Simulation summary

At the r2SCAN level, HfGeO$_4$(100) surface in No. 113 (11.6 Å film) shows a surface energy of 1.16 J m⁻².
At the PET-OMat-S (machine-learned potential) level, Ag$_8$Sn(001) surface in No. 139 (4.1 Å film) shows a surface energy of 0.77 J m⁻².
At the LDA level, CaZrP(100) surface in No. 129 (6.2 Å film) (remark: doubtful: it includes the strain energy of another functional's geometry) shows a surface energy of 1.46 J m⁻².
According to rVV10, LiSrP(11$\bar{2}$0) surface in No. 194 (8.7 Å film) (remark: doubtful: it includes the strain energy of another functional's geometry) has a surface energy of 0.99 J m⁻².